aqueous-phase hydrolysis of the Si-N linkage by water in the Si(CH3)2(NH2)-NHSiH3 cluster representing SiCN, model with 3 extra explicit waters, reacting associatively in pure water | ωB97M-V/SMD//B3LYP-D4 (remark: this method missed its lab check; no saddle was found, so a constrained structure stands in for it) | electronic energy of the first transition state relative to the separated reactants (Si-O forms): 24.9 kJ/mol
hydrogen-terminated silicon (111) surface (one H per topmost atom) after uptake of 2.6 HCl per square nanometer, recoil ejection of Si from the surface, kick along the outward normal to the Si atom and not to its ligands, which has 1 Si-Si and 3 Si-Cl bonds to the surface or its ligands and lies 0.82 Å below the highest atom, 1.15 nm² cell at 0 K | DFT-r2SCAN (remark: this method missed its lab check on differences between elements' cohesive energies) | frozen-atom removal energy (to take neutral Si far away with every atom frozen): 12.29 eV
monoclinic ZrO2 (P21/c), Ru-for-Zr substitution, charge 0, spin 1, about C1 symmetry, nucleus: Zr with 7 O at 2.05 to 2.26 Å, 3.17 Å from the atom with the most spin | DFT-HSE06 (remark: hardly checked against measurements for such a metal; the isotropic part lacks core polarization) | axial ⁹¹Zr hyperfine coupling b (A∥ = a + 2b): -1.00 MHz
the gas-phase ion-pair formation e⁻ + SiH(NMe2)2 → SiH(NMe2)⁻ + NMe2⁺ (rearranged) + e⁻ | B2GP-PLYP-D3(BJ)//ωB97X-D3(BJ) (remark: not checked against measurements) | thermochemical threshold energy at 0 K: 7.95 eV